Calculated properties

Cu$_2$K$_3$Br$_7$ (I4/mmm, No. 139) was studied in r²SCAN+rVV10, where its mean atomic volume equals 28 Å3/atom.
Mn$_2$Yb$_2$RaO$_7$ (I4/mmm, No. 139) was studied in r²SCAN+U, where its mean atomic volume equals 12 Å3/atom.